Crystal	System	Theory	Remark	Fermi level above the 4H-SiC VBM at which charge states +2 and 0 have equal formation energy [eV]	E_C − ε(+2/0) of 4H-SiC [eV]	(+2/0) charge transition level above the a-SiO2 VBM [eV]	Trap depth below the conduction band of amorphous SiO2, +2/0 transition [eV]
interstitial carbon close to the interface of nitridated SiO2 on the polar faces of 4H-SiC	0.6 Å into the amorphous SiO2 from interface 2, the C face, (000-1), of 4H-SiC against nitrided SiO2, bonded to 1 C + 3 Si at charge +2, bonded to 1 C + 2 Si at charge -4	HSE06	one site in one model; includes a wider rearrangement of the stack; its depth differs with its charge; this method missed its lab check	0.30	2.83	2.58	4.89